Relaxed structures from a DFT study of interstitial N at the 1/2⟨111⟩ 71° mixed dislocation in Ta (Im-3m)

They can include metastable forms and reference structures, such as a clean host or a free molecule. Learned potentials proposed many of the starting structures, and made any amorphous part.

The defect in the dipole's cell (NTa414), relaxed in PBEsol with the first 219 atoms held:
415
Lattice="30.8487 0 -0.4737 1.2608 27.9065 0.4453 0 0 8.5265" pbc="T T T"
Ta 30.353 10.195 -0.191
Ta 22.396 5.496 -0.124
Ta 30.56 5.538 -0.113
Ta 26.447 7.771 -0.126
Ta 18.468 7.927 -0.065
Ta 30.692 1.021 -0.037
Ta 14.782 10.532 0.032
Ta 7.152 10.682 0.148
Ta 10.999 13.112 0.087
Ta 7.092 15.407 0.147
Ta 3.541 8.005 0.234
Ta 10.897 8.396 0.165
Ta 3.28 12.8 0.208
Ta 4.018 3.467 0.433
Ta 8.194 5.916 0.442
Ta 8.321 1.388 0.553
Ta 12.544 3.618 0.685
Ta 25.112 5.465 0.83
Ta 16.938 5.655 0.817
Ta 29.119 7.811 0.797
Ta 29.246 3.231 0.864
Ta 21.11 7.844 0.857
Ta 17.312 10.373 0.935
Ta 13.34 8.198 1.018
Ta 13.573 13.009 0.996
Ta 9.647 20.142 1.04
Ta 5.534 22.376 1.026
Ta 9.606 24.735 1.019
Ta 5.402 26.893 0.951
Ta 6.077 8.172 1.098
Ta 9.707 10.812 1.052
Ta 5.829 12.969 1.112
Ta 9.69 15.467 1.05
Ta 5.74 17.719 1.105
Ta 13.751 26.983 1.077
Ta 2.086 10.318 1.183
Ta 2.459 5.63 1.303
Ta 2.677 1.157 1.415
Ta 6.875 3.611 1.431
Ta 11.108 1.388 1.567
Ta 15.388 3.482 1.689
Ta 11.217 5.923 1.664
Ta 27.736 10.117 1.745
Ta 27.831 5.48 1.782
Ta 19.676 5.563 1.765
Ta 23.771 7.785 1.788
Ta 15.867 8.04 1.885
Ta 8.526 8.387 1.937
Ta 4.061 24.584 1.924
Ta 8.203 26.988 1.936
Ta 12.26 10.707 1.957
Ta 8.401 13.1 2.016
Ta 12.291 15.434 1.957
Ta 8.356 17.796 2.011
Ta 4.319 20.026 2.043
Ta 12.322 20.127 1.968
Ta 8.263 22.433 1.974
Ta 12.353 24.729 1.994
Ta 4.626 10.489 2.079
Ta 0.728 12.636 2.148
Ta 4.515 15.278 2.082
Ta 0.925 7.888 2.187
Ta 1.184 3.33 2.306
Ta 5.258 5.752 2.266
Ta 5.515 1.293 2.397
Ta 9.711 3.66 2.478
Ta 13.907 1.295 2.568
Ta 22.396 5.496 2.718
Ta 30.56 5.538 2.73
Ta 14.147 5.773 2.69
Ta 26.447 7.771 2.716
Ta 30.353 10.195 2.651
Ta 30.692 1.021 2.806
Ta 18.468 7.927 2.778
Ta 14.782 10.532 2.874
Ta 10.998 13.112 2.929
Ta 10.988 17.809 2.925
Ta 10.982 22.448 2.926
Ta 6.848 24.683 2.892
Ta 10.978 27.022 2.926
Ta 10.897 8.396 3.007
Ta 7.152 10.682 2.99
Ta 7.092 15.407 2.989
Ta 6.974 20.103 2.959
Ta 3.541 8.005 3.076
Ta 3.28 12.8 3.051
Ta 4.018 3.467 3.275
Ta 8.194 5.916 3.284
Ta 8.321 1.388 3.396
Ta 12.544 3.618 3.527
Ta 29.119 7.81 3.639
Ta 29.246 3.231 3.706
Ta 25.112 5.465 3.672
Ta 16.938 5.655 3.659
Ta 21.11 7.844 3.699
Ta 17.312 10.373 3.777
Ta 13.573 13.009 3.838
Ta 5.402 26.893 3.793
Ta 6.078 8.172 3.94
Ta 13.341 8.199 3.86
Ta 9.707 10.812 3.894
Ta 9.69 15.466 3.893
Ta 5.74 17.719 3.947
Ta 9.647 20.142 3.882
Ta 5.534 22.376 3.869
Ta 9.606 24.735 3.861
Ta 13.751 26.983 3.919
Ta 2.086 10.318 4.026
Ta 5.829 12.969 3.954
Ta 2.459 5.63 4.145
Ta 2.677 1.157 4.257
Ta 6.875 3.611 4.273
Ta 11.108 1.388 4.409
Ta 15.388 3.482 4.531
Ta 11.216 5.923 4.506
Ta 27.831 5.48 4.624
Ta 19.676 5.563 4.607
Ta 23.771 7.785 4.63
Ta 27.736 10.117 4.587
Ta 15.867 8.04 4.727
Ta 8.527 8.387 4.779
Ta 12.26 10.707 4.799
Ta 12.291 15.434 4.799
Ta 12.322 20.127 4.81
Ta 8.263 22.433 4.816
Ta 4.061 24.584 4.767
Ta 12.353 24.729 4.836
Ta 8.203 26.988 4.778
Ta 4.626 10.489 4.921
Ta 8.401 13.1 4.858
Ta 4.515 15.278 4.924
Ta 8.356 17.796 4.853
Ta 4.319 20.026 4.885
Ta 0.925 7.888 5.029
Ta 0.728 12.636 4.99
Ta 1.184 3.33 5.148
Ta 5.258 5.752 5.108
Ta 5.515 1.293 5.239
Ta 9.711 3.66 5.32
Ta 13.907 1.295 5.41
Ta 14.147 5.773 5.532
Ta 30.353 10.195 5.493
Ta 30.692 1.021 5.648
Ta 22.396 5.496 5.561
Ta 30.56 5.538 5.572
Ta 26.447 7.771 5.558
Ta 18.468 7.927 5.62
Ta 14.782 10.532 5.716
Ta 6.848 24.683 5.734
Ta 10.897 8.396 5.849
Ta 7.152 10.682 5.833
Ta 10.999 13.113 5.771
Ta 7.092 15.407 5.831
Ta 10.988 17.809 5.767
Ta 6.974 20.103 5.801
Ta 10.982 22.448 5.768
Ta 10.978 27.022 5.768
Ta 3.541 8.005 5.918
Ta 3.28 12.8 5.893
Ta 4.018 3.467 6.117
Ta 8.194 5.916 6.127
Ta 8.321 1.388 6.238
Ta 12.544 3.618 6.369
Ta 29.246 3.231 6.548
Ta 25.112 5.465 6.514
Ta 16.938 5.655 6.501
Ta 21.11 7.843 6.541
Ta 29.119 7.811 6.482
Ta 17.312 10.373 6.619
Ta 5.402 26.893 6.635
Ta 13.341 8.198 6.702
Ta 9.707 10.812 6.736
Ta 13.573 13.009 6.68
Ta 9.69 15.467 6.735
Ta 9.647 20.142 6.724
Ta 5.534 22.376 6.711
Ta 9.606 24.735 6.703
Ta 6.077 8.172 6.782
Ta 5.829 12.969 6.796
Ta 5.74 17.719 6.789
Ta 13.751 26.983 6.761
Ta 2.086 10.318 6.868
Ta 2.459 5.63 6.987
Ta 2.677 1.157 7.099
Ta 6.875 3.611 7.115
Ta 11.108 1.388 7.251
Ta 11.217 5.923 7.347
Ta 15.388 3.482 7.373
Ta 19.676 5.563 7.45
Ta 27.736 10.117 7.43
Ta 27.831 5.48 7.467
Ta 23.771 7.785 7.473
Ta 15.867 8.04 7.57
Ta 8.527 8.387 7.621
Ta 12.26 10.707 7.641
Ta 12.291 15.434 7.642
Ta 4.061 24.584 7.609
Ta 8.203 26.988 7.62
Ta 8.401 13.1 7.7
Ta 8.356 17.796 7.695
Ta 4.319 20.026 7.727
Ta 12.322 20.127 7.653
Ta 8.263 22.433 7.659
Ta 12.353 24.729 7.678
Ta 4.626 10.49 7.763
Ta 0.728 12.636 7.832
Ta 4.515 15.278 7.767
Ta 0.925 7.888 7.871
Ta 1.184 3.33 7.99
Ta 5.258 5.752 7.95
Ta 5.515 1.293 8.081
Ta 9.712 3.66 8.162
Ta 13.907 1.295 8.252
Ta 14.147 5.772 8.374
Ta 10.988 17.809 8.61
Ta 6.974 20.103 8.643
Ta 10.982 22.448 8.611
Ta 6.848 24.683 8.577
Ta 10.978 27.022 8.611
Ta 22.345 0.939 -0.16
Ta 18.208 3.35 -0.178
Ta 30.269 14.943 -0.195
Ta 26.489 3.179 -0.104
Ta 22.479 10.153 -0.085
Ta 26.403 12.44 -0.138
Ta 22.522 14.897 -0.093
Ta 18.659 12.714 -0.031
Ta 19.155 22.264 0.077
Ta 19.358 26.762 0.206
Ta 23.543 24.326 0.254
Ta 27.776 26.532 0.371
Ta 27.939 22.008 0.508
Ta 16.727 1.165 0.712
Ta 25.118 0.894 0.833
Ta 20.988 3.249 0.792
Ta 25.104 10.1 0.83
Ta 29.001 12.505 0.767
Ta 25.098 14.791 0.822
Ta 28.952 17.224 0.775
Ta 25.248 19.484 0.8
Ta 21.217 12.581 0.882
Ta 17.434 15.202 0.933
Ta 21.32 17.39 0.859
Ta 13.613 17.757 0.995
Ta 17.632 19.989 0.963
Ta 13.697 22.416 1.035
Ta 1.228 24.45 0.958
Ta 21.932 22.165 1.065
Ta 17.882 24.569 1.09
Ta 1.966 15.113 1.182
Ta 1.706 19.912 1.162
Ta 22.183 26.638 1.194
Ta 26.374 24.249 1.291
Ta 30.58 26.623 1.365
Ta 30.839 22.167 1.5
Ta 19.55 1.037 1.696
Ta 27.693 14.805 1.74
Ta 31.473 17.424 1.684
Ta 27.89 0.925 1.823
Ta 23.742 3.186 1.764
Ta 19.878 10.251 1.841
Ta 23.801 12.473 1.794
Ta 19.975 15.055 1.839
Ta 23.841 17.2 1.777
Ta 27.604 19.517 1.841
Ta 20.238 19.877 1.84
Ta 16.119 12.862 1.904
Ta 16.215 17.664 1.906
Ta 16.41 22.35 1.983
Ta 24.862 21.991 2.137
Ta 20.695 24.454 2.075
Ta 16.538 26.888 2.066
Ta 24.98 26.527 2.196
Ta 29.215 24.303 2.336
Ta 30.267 14.942 2.647
Ta 22.343 0.935 2.683
Ta 26.49 3.179 2.738
Ta 18.209 3.35 2.664
Ta 26.403 12.439 2.703
Ta 22.518 14.896 2.745
Ta 26.393 17.089 2.702
Ta 22.776 19.721 2.698
Ta 30.031 19.745 2.678
Ta 22.479 10.153 2.757
Ta 18.659 12.715 2.811
Ta 18.777 17.54 2.802
Ta 2.568 26.757 2.817
Ta 14.873 15.332 2.868
Ta 14.978 20.069 2.893
Ta 2.785 22.285 2.931
Ta 19.14 22.263 2.918
Ta 3.16 17.595 3.049
Ta 15.103 24.67 2.962
Ta 19.352 26.766 3.046
Ta 23.533 24.297 3.089
Ta 27.766 26.521 3.209
Ta 27.874 21.997 3.338
Ta 16.728 1.165 3.554
Ta 20.988 3.248 3.635
Ta 29.002 12.503 3.609
Ta 28.95 17.224 3.615
Ta 25.214 19.502 3.614
Ta 25.117 0.892 3.674
Ta 25.104 10.099 3.672
Ta 21.215 12.574 3.722
Ta 25.092 14.781 3.664
Ta 21.311 17.381 3.706
Ta 17.429 15.198 3.775
Ta 13.61 17.756 3.837
Ta 17.606 19.984 3.804
Ta 1.226 24.447 3.803
Ta 21.889 22.144 3.871
Ta 13.695 22.417 3.877
Ta 17.878 24.571 3.934
Ta 1.966 15.113 4.024
Ta 1.711 19.911 4.005
Ta 22.178 26.628 4.034
Ta 26.359 24.244 4.125
Ta 30.574 26.617 4.205
Ta 30.83 22.163 4.344
Ta 19.547 1.036 4.536
Ta 31.471 17.424 4.526
Ta 23.742 3.184 4.606
Ta 23.798 12.467 4.638
Ta 27.696 14.803 4.581
Ta 23.847 17.151 4.611
Ta 27.891 0.925 4.664
Ta 19.877 10.248 4.684
Ta 16.117 12.86 4.746
Ta 19.968 15.047 4.681
Ta 27.576 19.511 4.687
Ta 20.168 19.877 4.677
Ta 16.208 17.66 4.75
Ta 16.407 22.351 4.826
Ta 20.69 24.438 4.921
Ta 16.539 26.887 4.908
Ta 24.734 21.976 4.98
Ta 24.985 26.531 5.033
Ta 29.211 24.296 5.177
Ta 22.343 0.938 5.525
Ta 18.208 3.35 5.506
Ta 26.403 12.437 5.546
Ta 30.269 14.941 5.491
Ta 26.406 17.063 5.54
Ta 22.674 19.581 5.45
Ta 30.02 19.74 5.515
Ta 26.489 3.178 5.58
Ta 22.477 10.151 5.599
Ta 22.515 14.89 5.591
Ta 18.77 17.537 5.649
Ta 18.657 12.712 5.654
Ta 14.872 15.331 5.711
Ta 14.979 20.068 5.738
Ta 2.567 26.756 5.659
Ta 2.785 22.285 5.773
Ta 19.121 22.268 5.767
Ta 15.102 24.669 5.805
Ta 3.159 17.596 5.891
Ta 23.533 24.348 5.926
Ta 19.358 26.758 5.888
Ta 27.771 26.524 6.051
Ta 27.905 21.994 6.179
Ta 16.726 1.166 6.396
Ta 25.117 0.895 6.517
Ta 20.988 3.248 6.477
Ta 25.104 10.099 6.514
Ta 29.003 12.501 6.451
Ta 25.097 14.778 6.507
Ta 28.953 17.224 6.459
Ta 25.195 19.433 6.453
Ta 21.215 12.574 6.565
Ta 17.429 15.201 6.618
Ta 21.296 17.355 6.554
Ta 1.228 24.447 6.644
Ta 13.612 17.756 6.68
Ta 17.621 19.985 6.652
N 23.718 20.93 6.68
Ta 21.99 22.142 6.728
Ta 13.695 22.416 6.721
Ta 1.707 19.911 6.848
Ta 17.878 24.571 6.776
Ta 1.967 15.113 6.866
Ta 22.18 26.637 6.881
Ta 26.392 24.267 6.964
Ta 30.581 26.621 7.047
Ta 30.838 22.163 7.185
Ta 19.549 1.04 7.378
Ta 23.743 3.187 7.448
Ta 27.698 14.802 7.427
Ta 31.472 17.424 7.368
Ta 27.892 0.926 7.506
Ta 19.878 10.25 7.526
Ta 23.8 12.468 7.478
Ta 19.972 15.051 7.525
Ta 23.839 17.176 7.467
Ta 27.577 19.524 7.521
Ta 20.235 19.878 7.537
Ta 16.119 12.863 7.589
Ta 16.214 17.663 7.591
Ta 16.417 22.349 7.669
Ta 20.686 24.463 7.766
Ta 16.539 26.887 7.75
Ta 25.003 22.043 7.902
Ta 24.985 26.535 7.88
Ta 29.225 24.309 8.017
Ta 26.397 17.088 8.382
Ta 30.02 19.741 8.354
Ta 22.822 19.751 8.357
Ta 18.787 17.547 8.492
Ta 2.569 26.758 8.501
Ta 14.874 15.334 8.552
Ta 14.983 20.069 8.579
Ta 2.786 22.285 8.615
Ta 15.105 24.668 8.646
Ta 3.159 17.596 8.734

The defect in the dipole's cell (NTa414), relaxed in PBEsol with the first 225 atoms held:
415
Lattice="30.8487 0 -0.4737 1.2608 27.9065 0.4453 0 0 8.5265" pbc="T T T"
Ta 18.21 3.347 -0.18
Ta 30.353 10.195 -0.191
Ta 22.396 5.496 -0.124
Ta 26.447 7.771 -0.126
Ta 18.468 7.927 -0.065
Ta 22.48 10.155 -0.084
Ta 26.402 12.447 -0.137
Ta 22.518 14.903 -0.082
Ta 14.782 10.532 0.032
Ta 18.66 12.712 -0.027
Ta 14.874 15.332 0.028
Ta 7.152 10.682 0.148
Ta 10.999 13.112 0.087
Ta 7.092 15.407 0.147
Ta 19.155 22.257 0.098
Ta 3.541 8.005 0.234
Ta 10.897 8.396 0.165
Ta 3.28 12.8 0.208
Ta 19.362 26.751 0.205
Ta 8.194 5.916 0.442
Ta 16.731 1.161 0.71
Ta 12.544 3.618 0.685
Ta 16.938 5.655 0.817
Ta 25.105 10.104 0.831
Ta 29 12.507 0.767
Ta 21.11 7.844 0.857
Ta 17.312 10.373 0.935
Ta 21.218 12.58 0.885
Ta 17.432 15.199 0.94
Ta 21.309 17.38 0.883
Ta 13.34 8.198 1.018
Ta 13.573 13.009 0.996
Ta 13.613 17.757 0.997
Ta 17.624 19.985 0.979
Ta 13.698 22.417 1.038
Ta 6.077 8.172 1.098
Ta 9.707 10.812 1.052
Ta 5.829 12.969 1.112
Ta 9.69 15.467 1.05
Ta 17.883 24.565 1.094
Ta 13.751 26.983 1.077
Ta 2.086 10.318 1.183
Ta 11.108 1.388 1.567
Ta 15.388 3.482 1.689
Ta 11.217 5.923 1.664
Ta 27.736 10.117 1.745
Ta 19.676 5.563 1.765
Ta 23.771 7.785 1.788
Ta 19.88 10.25 1.843
Ta 23.802 12.478 1.799
Ta 19.973 15.05 1.85
Ta 15.867 8.04 1.885
Ta 8.526 8.387 1.937
Ta 16.119 12.861 1.906
Ta 16.213 17.662 1.913
Ta 20.225 19.872 1.871
Ta 12.26 10.707 1.957
Ta 8.401 13.1 2.016
Ta 12.291 15.434 1.957
Ta 12.322 20.127 1.968
Ta 16.417 22.349 1.992
Ta 12.353 24.729 1.994
Ta 4.626 10.489 2.079
Ta 0.728 12.636 2.148
Ta 16.543 26.885 2.065
Ta 0.925 7.888 2.187
Ta 5.258 5.752 2.266
Ta 9.711 3.66 2.478
Ta 13.907 1.295 2.568
Ta 18.21 3.347 2.662
Ta 22.396 5.496 2.718
Ta 14.147 5.773 2.69
Ta 26.447 7.771 2.716
Ta 30.353 10.195 2.651
Ta 26.402 12.446 2.705
Ta 18.468 7.927 2.778
Ta 22.48 10.155 2.758
Ta 18.66 12.712 2.816
Ta 22.518 14.903 2.76
Ta 18.779 17.539 2.821
Ta 14.782 10.532 2.874
Ta 10.998 13.112 2.929
Ta 14.874 15.332 2.871
Ta 10.988 17.809 2.925
Ta 14.983 20.069 2.899
Ta 19.155 22.257 2.94
Ta 10.978 27.022 2.926
Ta 10.897 8.396 3.007
Ta 7.152 10.682 2.99
Ta 7.092 15.407 2.989
Ta 15.106 24.668 2.965
Ta 19.362 26.751 3.047
Ta 3.541 8.005 3.076
Ta 3.28 12.8 3.051
Ta 8.194 5.916 3.284
Ta 12.544 3.618 3.527
Ta 16.731 1.161 3.552
Ta 29 12.507 3.609
Ta 16.938 5.655 3.659
Ta 21.11 7.844 3.699
Ta 25.105 10.104 3.673
Ta 21.218 12.58 3.727
Ta 21.309 17.379 3.725
Ta 17.312 10.373 3.777
Ta 13.573 13.009 3.838
Ta 17.432 15.2 3.783
Ta 13.613 17.757 3.839
Ta 17.624 19.985 3.821
Ta 6.078 8.172 3.94
Ta 13.341 8.199 3.86
Ta 9.707 10.812 3.894
Ta 9.69 15.466 3.893
Ta 13.698 22.417 3.88
Ta 17.883 24.565 3.937
Ta 13.751 26.983 3.919
Ta 2.086 10.318 4.026
Ta 5.829 12.969 3.954
Ta 11.108 1.388 4.409
Ta 15.388 3.482 4.531
Ta 11.216 5.923 4.506
Ta 19.676 5.563 4.607
Ta 23.771 7.785 4.63
Ta 27.736 10.117 4.587
Ta 23.802 12.478 4.641
Ta 15.867 8.04 4.727
Ta 19.88 10.25 4.685
Ta 16.119 12.861 4.748
Ta 19.973 15.05 4.692
Ta 20.225 19.872 4.714
Ta 8.527 8.387 4.779
Ta 12.26 10.707 4.799
Ta 12.291 15.434 4.799
Ta 16.213 17.662 4.755
Ta 12.322 20.127 4.81
Ta 16.417 22.349 4.834
Ta 12.353 24.729 4.836
Ta 4.626 10.489 4.921
Ta 8.401 13.1 4.858
Ta 16.543 26.885 4.907
Ta 0.925 7.888 5.029
Ta 0.728 12.636 4.99
Ta 5.258 5.752 5.108
Ta 9.711 3.66 5.32
Ta 13.907 1.295 5.41
Ta 18.21 3.347 5.504
Ta 14.147 5.773 5.532
Ta 30.353 10.195 5.493
Ta 26.402 12.446 5.547
Ta 22.396 5.496 5.561
Ta 26.447 7.771 5.558
Ta 18.468 7.927 5.62
Ta 22.48 10.155 5.601
Ta 22.518 14.903 5.602
Ta 14.782 10.532 5.716
Ta 18.66 12.712 5.658
Ta 14.874 15.332 5.713
Ta 18.779 17.539 5.664
Ta 14.984 20.069 5.741
Ta 10.897 8.396 5.849
Ta 7.152 10.682 5.833
Ta 10.999 13.113 5.771
Ta 7.092 15.407 5.831
Ta 10.988 17.809 5.767
Ta 19.155 22.257 5.782
Ta 15.106 24.668 5.807
Ta 10.978 27.022 5.768
Ta 3.541 8.005 5.918
Ta 3.28 12.8 5.893
Ta 19.362 26.751 5.889
Ta 8.194 5.916 6.127
Ta 16.731 1.161 6.394
Ta 12.544 3.618 6.369
Ta 16.938 5.655 6.501
Ta 21.11 7.843 6.541
Ta 25.105 10.104 6.515
Ta 29 12.507 6.451
Ta 17.312 10.373 6.619
Ta 21.218 12.58 6.569
Ta 17.432 15.199 6.625
Ta 21.309 17.379 6.567
Ta 13.341 8.198 6.702
Ta 9.707 10.812 6.736
Ta 13.573 13.009 6.68
Ta 9.69 15.467 6.735
Ta 13.613 17.757 6.681
Ta 17.624 19.985 6.663
Ta 13.698 22.417 6.722
Ta 6.077 8.172 6.782
Ta 5.829 12.969 6.796
Ta 17.883 24.565 6.779
Ta 13.751 26.983 6.761
Ta 2.086 10.318 6.868
Ta 11.108 1.388 7.251
Ta 11.217 5.923 7.347
Ta 15.388 3.482 7.373
Ta 19.676 5.563 7.45
Ta 27.736 10.117 7.43
Ta 23.771 7.785 7.473
Ta 19.88 10.25 7.527
Ta 23.802 12.478 7.484
Ta 19.973 15.05 7.534
Ta 15.867 8.04 7.57
Ta 8.527 8.387 7.621
Ta 12.26 10.707 7.641
Ta 16.119 12.861 7.591
Ta 12.291 15.434 7.642
Ta 16.213 17.662 7.598
Ta 20.225 19.872 7.555
Ta 8.401 13.1 7.7
Ta 12.322 20.127 7.653
Ta 16.417 22.349 7.676
Ta 12.353 24.729 7.678
Ta 16.543 26.885 7.75
Ta 4.626 10.49 7.763
Ta 0.728 12.636 7.832
Ta 0.925 7.888 7.871
Ta 5.258 5.752 7.95
Ta 9.712 3.66 8.162
Ta 13.907 1.295 8.252
Ta 14.147 5.772 8.374
Ta 18.779 17.539 8.505
Ta 10.988 17.809 8.61
Ta 14.983 20.069 8.584
Ta 15.106 24.668 8.65
Ta 10.978 27.022 8.611
Ta 22.329 0.936 -0.155
Ta 30.264 14.946 -0.198
Ta 30.678 1.016 -0.055
Ta 26.487 3.182 -0.1
Ta 30.557 5.539 -0.114
Ta 23.533 24.295 0.253
Ta 4.018 3.47 0.428
Ta 27.722 26.583 0.418
Ta 27.841 21.926 0.544
Ta 8.325 1.391 0.55
Ta 25.097 0.909 0.849
Ta 20.984 3.248 0.795
Ta 25.112 5.466 0.832
Ta 29.119 7.811 0.798
Ta 25.092 14.794 0.831
Ta 28.939 17.228 0.765
Ta 25.185 19.508 0.76
Ta 1.17 24.458 0.847
Ta 29.245 3.228 0.867
Ta 5.413 26.902 0.928
Ta 9.649 20.138 1.035
Ta 5.541 22.368 1.004
Ta 9.607 24.734 1.012
Ta 5.738 17.717 1.097
Ta 1.69 19.919 1.131
Ta 21.938 22.136 1.074
Ta 1.961 15.117 1.177
Ta 22.174 26.622 1.2
Ta 2.457 5.629 1.301
Ta 26.364 24.252 1.329
Ta 2.674 1.159 1.397
Ta 6.877 3.613 1.428
Ta 30.561 26.634 1.382
Ta 30.821 22.159 1.49
Ta 19.546 1.03 1.696
Ta 27.692 14.809 1.743
Ta 31.461 17.432 1.675
Ta 27.886 0.927 1.84
Ta 23.735 3.189 1.77
Ta 27.83 5.481 1.785
Ta 23.827 17.201 1.804
Ta 27.544 19.497 1.844
Ta 4.063 24.586 1.883
Ta 8.206 26.99 1.928
Ta 8.356 17.794 2.007
Ta 4.314 20.021 2.019
Ta 8.267 22.431 1.964
Ta 4.513 15.277 2.079
Ta 24.872 21.975 2.12
Ta 20.704 24.429 2.073
Ta 24.968 26.531 2.22
Ta 1.182 3.333 2.303
Ta 5.522 1.299 2.387
Ta 29.219 24.304 2.427
Ta 30.264 14.946 2.643
Ta 22.339 0.931 2.691
Ta 26.486 3.18 2.743
Ta 30.557 5.539 2.728
Ta 26.38 17.089 2.713
Ta 22.744 19.71 2.744
Ta 29.993 19.745 2.661
Ta 30.694 1.023 2.795
Ta 2.578 26.762 2.77
Ta 6.977 20.097 2.946
Ta 2.795 22.276 2.882
Ta 10.984 22.447 2.922
Ta 6.851 24.681 2.876
Ta 3.152 17.594 3.038
Ta 23.55 24.29 3.091
Ta 4.021 3.475 3.268
Ta 27.779 26.527 3.253
Ta 8.327 1.391 3.392
Ta 27.924 21.998 3.376
Ta 20.987 3.244 3.637
Ta 29.118 7.811 3.64
Ta 28.936 17.229 3.609
Ta 25.18 19.507 3.608
Ta 25.121 0.888 3.693
Ta 29.243 3.228 3.709
Ta 25.112 5.464 3.675
Ta 25.093 14.796 3.673
Ta 1.26 24.449 3.704
Ta 5.554 22.363 3.84
Ta 5.425 26.904 3.765
Ta 5.739 17.713 3.939
Ta 9.651 20.138 3.876
Ta 21.946 22.138 3.916
Ta 9.607 24.733 3.855
Ta 1.961 15.115 4.019
Ta 1.696 19.906 3.975
Ta 22.185 26.616 4.041
Ta 2.456 5.631 4.144
Ta 2.698 1.179 4.239
Ta 26.401 24.253 4.173
Ta 30.614 26.628 4.205
Ta 6.88 3.616 4.27
Ta 30.876 22.156 4.312
Ta 19.548 1.028 4.538
Ta 31.461 17.43 4.517
Ta 23.741 3.183 4.611
Ta 27.831 5.479 4.627
Ta 27.691 14.81 4.585
Ta 23.828 17.2 4.647
Ta 27.903 0.916 4.689
Ta 27.553 19.524 4.678
Ta 4.09 24.584 4.727
Ta 8.359 17.791 4.848
Ta 8.276 22.426 4.805
Ta 8.216 26.994 4.768
Ta 4.513 15.276 4.922
Ta 4.332 20.008 4.861
Ta 20.706 24.429 4.916
Ta 24.889 21.985 4.961
Ta 1.181 3.335 5.146
Ta 24.983 26.526 5.056
Ta 5.531 1.304 5.233
Ta 29.313 24.302 5.292
Ta 22.337 0.933 5.532
Ta 30.263 14.946 5.485
Ta 30.009 19.76 5.507
Ta 30.693 1.035 5.644
Ta 26.49 3.175 5.585
Ta 30.559 5.542 5.57
Ta 26.383 17.094 5.555
Ta 22.748 19.711 5.587
Ta 2.634 26.828 5.602
Ta 2.848 22.222 5.72
Ta 6.867 24.683 5.714
Ta 6.986 20.092 5.791
Ta 10.987 22.446 5.765
Ta 3.154 17.592 5.88
Ta 23.549 24.292 5.935
Ta 4.023 3.475 6.114
Ta 27.768 26.526 6.086
Ta 8.327 1.392 6.235
Ta 27.885 21.981 6.203
Ta 28.942 17.23 6.45
Ta 25.188 19.511 6.448
Ta 1.511 24.479 6.435
Ta 25.11 0.895 6.53
Ta 20.986 3.247 6.478
Ta 25.11 5.468 6.516
Ta 29.118 7.81 6.482
Ta 25.093 14.795 6.514
Ta 29.243 3.231 6.551
Ta 5.433 26.91 6.611
Ta 9.652 20.138 6.719
Ta 5.56 22.361 6.687
Ta 9.611 24.733 6.697
Ta 5.74 17.712 6.782
Ta 1.703 19.899 6.824
Ta 21.941 22.137 6.758
Ta 1.962 15.116 6.861
Ta 22.18 26.622 6.884
Ta 2.458 5.633 6.987
Ta 26.333 24.245 6.992
Ta 2.686 1.17 7.088
Ta 6.879 3.616 7.113
N 30.669 24.388 7.105
Ta 30.589 26.555 7.057
Ta 30.844 22.223 7.161
Ta 19.546 1.03 7.38
Ta 27.692 14.807 7.426
Ta 31.464 17.432 7.36
Ta 27.885 0.938 7.517
Ta 23.737 3.188 7.451
Ta 27.828 5.482 7.469
Ta 23.829 17.2 7.487
Ta 27.559 19.489 7.514
Ta 8.272 22.427 7.647
Ta 4.128 24.591 7.58
Ta 8.212 26.994 7.61
Ta 8.357 17.793 7.691
Ta 4.325 20.017 7.71
Ta 4.514 15.275 7.764
Ta 24.841 21.98 7.803
Ta 20.701 24.43 7.757
Ta 24.962 26.534 7.9
Ta 1.177 3.331 7.988
Ta 5.525 1.302 8.073
Ta 28.962 24.276 8.207
Ta 29.999 19.753 8.344
Ta 26.38 17.083 8.397
Ta 22.745 19.708 8.429
Ta 2.591 26.77 8.469
Ta 6.981 20.096 8.631
Ta 2.805 22.282 8.576
Ta 10.983 22.447 8.608
Ta 6.857 24.683 8.559
Ta 3.152 17.596 8.724
